Simulation summary

Within HISS + one-dimensional multiphonon theory with HSE06 coupling, a substitutional molybdenum impurity at the aluminum site in wurtzite AlN in #186 (spin magnetic moments of 3 and 4 μB in charge states 0 and -1, respectively, metastable in charge state 0) (remark: such values missed their lab check badly, and real capture can be far faster) is found to have a direct multiphonon-emission cross section for conduction-band electron capture at 300 K, q = 0 of 1.3e-18 cm². Within r2SCAN ΔSCF on r2SCAN+rVV10 geometries, an F atom (bonded to C of the surface) of reacted F2 (split into CH3F (with CH3 from the slab, with no bond to the surface) and F (on Si)) on Si(111) slab with every first-layer Si terminated by a single CH3 (0.87 nm⁻² coverage) (remark: other products may be lower) is found to have a F 1s BE (vs. E_vac of the adsorbate-free surface, one-point calibration to experiment) of 691.17 eV. Within r2SCAN+rVV10, the reaction Y* + 3 F* + 2 HCOOH(g) → Y vacancy + YF(HCOO)2(g) + 2 HF(g) at a top Y atom (originally bonded to 3 O and 3 F) on fluorinated bixbyite Y2O3(111), F areal density 3.1 × 10¹⁴ cm⁻² (lateral cell area of 1.94 nm²) (remark: this method missed its lab check on which materials etch) is found to have a net reaction energy per atom removed of 8.13 eV. Within r2SCAN+rVV10, the reaction B(C2H5)3(g) → B(C2H5)2* + C2H5* (dissociative adsorption; B(C2H5)2 goes to the Ga adatom and C2H5 to the Ga rest atom) at an adatom and the nearest rest atom (bare Ga and bare Ga) on clean GaN(0001)-(2×2) with Ga adatoms (1.05 nm² slab cell) (remark: not checked against measurements) is found to have an energy of adsorption before reaction, with negative values for bound states of -0.91 eV and a reaction energy with the separated reactants as the zero of energy, to the product of -0.67 eV. Within DFT (r2SCAN), P42/nmc-phase HfO2 whose cation sites are 12.5% La and whose O sites are 3.12% vacant, the vacancies compensating the dopant (polar-phase (111) in-plane lattice, ε∥ = 0%, this phase in its lowest-energy epitaxial orientation, single quasirandom Hf28La4O62 supercell) (remark: the same calculation in r2SCAN+rVV10 missed its lab check; the tetragonal cell is distorted, and is tetragonal only on average; nearer to cubic than to tetragonal) is found to have an energy above the polar Pca2_1 film of -12.1 meV per formula unit. Within r2SCAN+rVV10, the reaction F* + BF2* → BF3 (ligand's removal by a reducing agent's fragment; following BF3 → BF2* + F*; the grafted B is bonded to one Pt of the surface) on bare Pt(111) (1.07 nm² cell) (remark: its electronic state is in doubt) is found to have a zero-point energy correction to the reaction energy to the separated products of 0.03 eV. The etch step SF6(g) → 4 F (each on 1 Si) + SF2 (on 1 C) (SF6 breaking its S-F bond) on adsorbate-free 4H-SiC(11-20) (lateral cell area of 1.07 nm²) was studied in r2SCAN+rVV10 (remark: not checked against measurements; a spin crossing wasn't calculated; its electronic state is in doubt), where its reverse barrier equals 10.12 eV. P42/mnm SnO2 with [Se_O] = 1.7×10²¹ cm⁻³ (3.12% of O sites) (supercell with periodic neutral dopants, lattice constants from r2SCAN for the undoped host, m site, no spin-orbit) was studied in TASK on r2SCAN geometries (remark: not checked against measurements; another form is close in energy, and other methods may prefer it), where its number of free carriers per dopant atom in the host bands equals 0.00. The removal of one surface atom as H2O(g) on rearranged form of amorphous SiO2 with OH, after adsorbing 2.8 HF per nm² (1.45 nm² cell) was studied in HSE06//r2SCAN+rVV10 (remark: not checked against measurements; a rebuilt layer, which a real surface needn't reach; an upper bound; one patch of a glass that a learned potential made), where its E_removal (easiest site found, any ligands from the surface) equals 0.54 eV. Cleavage through a sheet of interstitial He in the (111) plane of Rh in Fm-3m (4.0 He per nm² or 1 per 4 primitive cells of the plane, neutral cell, cut between atomic planes 2.19 Å apart, with He on the relaxed surface after cleaving) was studied in DFT (r2SCAN) (remark: r2SCAN probably overstates the clean faces' magnetism; the height means little; the guest has left the surface), where its vertical position of He with respect to the outermost host atom (positive outward) equals 5.77 Å. An ordered alloy with Mn on 1 of 8 Ga sites in GaAs in F-43m (neutral Ga7MnAs8 cell of symmetry F-43m) was studied in DFT (r2SCAN) (remark: good to about 1 Å³), where its misfit volume per Mn solute atom with respect to the pure host equals 1.6 Å^3. Within RPBE on r2SCAN geometries, a substitutional antimony impurity at the titanium site in Ti2N in #136 (chemical-potential range limited by precipitation of the pure elements or by vacancies forming spontaneously, without other compounds as competing phases) (remark: not checked against measurements; may not be converged with the cell's size) is found to have a Sb impurity formation energy in the Ti-rich limit, referenced to bulk Sb of 4.24 eV and a Sb impurity formation energy in the N-rich limit, referenced to bulk Sb of 2.46 eV. Within DFT (r2SCAN), cleavage fracture on a (111) plane decorated with Al_Cu substitutional defects in Cu in #225 (Al on the relaxed fracture surface, cleaved across a 2.06 Å interplanar gap, 18.09 Al atoms/nm² in the plane (1 per primitive planar cell), neutral supercell) is found to have a work function φ (of the face with Al) of 4.00 eV. A Zn atom (neighbours O at 1.94, 1.99, 2.00 and 2.02 Å; nearest metal Zn at 3.04 Å; 2.17 Å from the defect) at an O vacancy (charge +2; the missing O was bonded to 2 Ga and 2 Zn; nearest metals Ga at 2.1 Å, Zn at 2.2 Å, Zn at 2.3 Å, Ga at 2.4 Å and In at 3.4 Å) in amorphous InGaZnO4 (cooled at 3 K/ps) was studied in HSE06 ΔSCF on r2SCAN geometries (remark: not checked against measurements; a learned potential made the glass; without the cell's charged background, about 0.2 eV higher per unit of positive charge), where its core-electron binding energy shift ΔCEBE of Zn 2p from the Zn mean in the defect-free film equals 0.24 eV. Within HSE06-D3(BJ) on r2SCAN+rVV10 geometries, the bilayer with SnS2 below and HfSSe above, AbC BaC stacking, HfSSe layered Se-Hf-S from the bottom (registry given bottom first, anions in caps, strained to a shared lattice constant a) (remark: not checked against measurements; sensitive to the layer spacing, which this method didn't relax) is found to have an E_tot − E_tot(AbC AcB stacking) of -12.04 meV per unit cell. Within DFT (r2SCAN), an oxygen–oxygen defect pair (O_i–O_i) in ferroelectric orthorhombic HfO2 (charge -4, at a 3-fold site of O, C1 symmetry, further mode above the host's phonon bands: the only one, largest on an O with 3 Hf and 2 O as neighbours) is found to have a wave number within the harmonic approximation of 814 cm⁻¹. Co/Si-terminated CoSi(100) with one Si atom 0.6 Å below the surface replaced by Sc was studied in BEEF-vdW on rescaled rev-vdW-DF2 geometries (remark: the same calculation in rev-vdW-DF2 missed its lab check on pure metals), where its segregation energy E_seg with respect to the same type of site at a depth of 4.4 Å (negative if this site is favoured) equals -0.89 eV. Within r2SCAN ΔSCF on r2SCAN+rVV10 geometries, a C atom (bonded to 3 C and Ru; C-C 1.41 to 1.49 Å, C-Ru 2.28 Å) of intact adsorbed (2,4-dimethylpentadienyl)(ethylcyclopentadienyl)ruthenium on clean RuAl(110) (1.00 nm⁻² coverage) (remark: not checked against measurements; partly dissociated, with a bond stretched by over 18%) is found to have a core-level C 1s binding-energy shift (relative to C bonded to 3 C and Ru in gaseous Ru(EtCp)(dmpd), 1.42, 1.43, 1.50 and 2.23 Å from its heavy neighbours, after adding the adsorbate-free surface's work function) of -0.63 eV, an initial-state part of the C 1s shift (relative to C bonded to 3 C and Ru in gaseous Ru(EtCp)(dmpd), 1.42, 1.43, 1.50 and 2.23 Å from its heavy neighbours, after adding the adsorbate-free surface's work function) of 1.69 eV and a final-state (screening) part of the C 1s shift (relative to C bonded to 3 C and Ru in gaseous Ru(EtCp)(dmpd), 1.42, 1.43, 1.50 and 2.23 Å from its heavy neighbours, after adding the adsorbate-free surface's work function) of -2.32 eV. the surface reaction WBr5(ads) + B(ads) → WBr4(ads) + BBr(ads) on W(110) was studied in harmonic transition-state theory on r2SCAN+rVV10//rev-vdW-DF2 (remark: the same calculation in rev-vdW-DF2 missed its lab check on barriers; close to its periodic image, so may depend on the cell's size; the path's real top is probably higher; only an estimate, as no saddle converged; further bonds break past the saddle), where its log10(kf/s⁻¹) at 200 °C, per site at unit coverages equals 7.2, its log10(kf/s⁻¹) at 300 °C, per site at unit coverages equals 8.2, its log10(kf/s⁻¹) at 400 °C, per site at unit coverages equals 8.9 and its log10 of the reverse rate constant in s⁻¹ at 300 °C, per site at unit coverages equals 5.2. A Zn atom (bonded to 4 O at 1.90 to 2.14 Å) in amorphous gallium-zinc oxide (1:1 Ga:Zn) (pristine structure from quench run 7) was studied in r2SCAN with semicore states (remark: such values missed their lab check; a learned potential made the glass), where its ⁶⁷Zn NQCC (C_Q) equals -31.5 MHz. a junction of two bcc Mo(001) electrodes separated by C at 6.7 atoms per nm² (from bottom to top, no twist between close-packed directions) was studied in DFT (PBEsol) (remark: the same calculation in r2SCAN missed its lab check; an idealized interface), where its smallest work of separation among the possible fracture planes equals 4.83 J/m². An O atom (bonded to 2 In and 2 Zn at 1.98 to 2.23 Å) in amorphous indium-zinc oxide (1:2 In:Zn) (pristine structure from quench run 6) was studied in r2SCAN with semicore states (remark: such values missed their lab check; a learned potential made the glass), where its ¹⁷O quadrupole coupling C_Q (eQV_zz/h) equals 4.42 MHz. The tin–vacancy pair (V_C–Sn_C) in cubic diamond (C) (total magnetization (μB): 1 for q = +1, 2 for q = 0) was studied in HISS (remark: this method missed its lab check), where its ε(+1/0) − Ev equals 0.69 eV and its Ec − ε(+1/0) equals 5.33 eV. Within DFT (r2SCAN), cleavage fracture on (111) planes in BP in #216 (separation between atomic layers spaced 1.96 Å, B and P exposed on the two fracture faces respectively, in-plane cell 3.21 × 5.55 Å with reconstruction) (remark: not checked against measurements; may depend on the slab's thickness) is found to have a work of cleavage into two relaxed surfaces with the energetically most favourable structure found at the r2SCAN level of 4.74 J/m².